Simulation summary

At the DFT (PBEsol) level, diffusion of the Si self-interstitial along the Σ5 (310)[001] symmetric tilt grain boundary in fluorite NiSi2 (remark: not checked against measurements; the defect's lowest form includes an antisite, and might come apart) shows a point-defect segregation energy from bulk NiSi2 (negative if exothermic) of -3.06 eV.